DFT results

Compound & System & Functional & Remark & Result \\
\hline
a-In-Zn-O (cation ratio In:Zn = 2:1) & O atom (bonded to 3 In and 1 Zn; 2.75 Å from the defect) at an O vacancy with one H 3.8 Å away (charge -1; as H on metal; the missing O was bonded to 3 In and 1 Zn; the metals nearest to the vacant site are Zn at 1.8 Å, In at 1.8 Å, In at 2.2 Å, Zn at 2.9 Å and In at 3.2 Å) & HSE06 on r2SCAN geometries & such values missed their lab check; a learned potential made the glass; it may ionize in a larger cell; metals trap two of the electrons, and in HSE06 such forms are almost never as stable as charge +1 & NQCC C_Q for ¹⁷O -1.92 MHz \\
(110) rs-MgO/rs-ZnO SL & period of 2 + 1 cation planes, relaxed to zero stress & r2SCAN+rVV10 & not checked against measurements & energy with respect to 0.667 rock-salt MgO + 0.333 wurtzite ZnO 43.8 meV per formula unit \\
outward hopping of atomic H at the Ru(10$\bar{1}$1) facet & 1.5 H atoms/nm², from the most stable subsurface site within 2.15 Å of the surface to the most stable surface site, tunneling neglected & BEEF-vdW + harmonic transition-state theory on rescaled rev-vdW-DF2 geometries and vibrations & the same calculation in rev-vdW-DF2 missed its lab check & common logarithm of the first-order rate constant (s⁻¹) at 200 °C 7.4; common logarithm of the first-order rate constant (s⁻¹) at 300 °C 8.4; common logarithm of the first-order rate constant (s⁻¹) at 400 °C 9.1 \\
wurtzite ZnO(10$\bar{1}$0) bearing 11.9 F per nm² after fluorination & surface Zn atom (bonded to F and 2 O, and to Cl of the adsorbate; 1.0 Å below the adsorbate-free surface's top heavy atom) beside reacted BCl3 (split into BCl2 (on O) and Cl (on Zn)), coverage = 0.75/nm2 & HSE06 ΔSCF on r2SCAN+rVV10 geometries & its lab check passed, but had no case like this; the surface is metastable, as it has a lower form; other products may be lower & Zn 2p3/2 chemical shift referenced to the substrate's own Zn 2p3/2 line 0.87 eV \\
B diffusion in bulk fcc Cu & - & RPBE & the same calculation in r2SCAN missed its lab check & activation enthalpy of diffusion, including any defect formation enthalpy 0.88 eV \\
five-coordinate site of GaF$_{3}$(01$\bar{1}$2) & reaction Ga(dmae)3* → Ga vacancy + Ga(dmae)3(g) (dmae = 2-dimethylaminoethoxide) at a top Ga atom (originally bonded to 5 F), surface area of 2.01 nm² per cell & HSE06-D3(BJ)//r2SCAN+rVV10 & not checked against measurements; a state may be metastable & energy to desorb the etch product 5.76 eV \\
underdense amorphous InGaZnO$_{4}$ of density 5.24 g/cm³ & In atom (neighbours O at 2.05, 2.06, 2.06 and 2.11 Å; nearest metal Zn at 3.15 Å; 3.94 Å from the defect) at an O vacancy with one H 2.5 Å away (charge 0; as H on metal; the missing O was bonded to 1 In, 1 Ga and 1 Zn; the metals nearest to the vacant site are In at 2.0 Å, Zn at 2.2 Å, In at 2.6 Å, Ga at 3.1 Å and Zn at 3.1 Å) & LAK on r2SCAN geometries & not checked against measurements; a learned potential made the glass; the isotropic part lacks core polarization; this form is never the stable one in HSE06 & isotropic part of the ¹¹⁵In hyperfine tensor 26.6 MHz; principal value of A(¹¹⁵In) with the smallest magnitude 25.7 MHz; A$_{mid}$(¹¹⁵In) (hyperfine principal value of intermediate magnitude) 26.4 MHz; ¹¹⁵In HFCC (largest-magnitude principal component) 27.8 MHz \\
solid Pd(C10H5F7NO)2 (C10H5F7NO has SMILES [O-]C(=Cc1ccccn1)C(F)(F)C(F)(F)C(F)(F)F) & molecular crystal, space group P21/c, 2 formula units per primitive cell & rev-vdW-DF2 & this method missed its lab check on differences between like compounds & ZPE correction to the sublimation energy -2.5 kJ mol⁻¹ \\